AgBC4N4 in P-43m, No. 215, substitutional As on the C site, substitution level 1/16; r²SCAN; total spin moment m_s of the cell 1 μB; max. atomic spin moment m_s 0.158 μB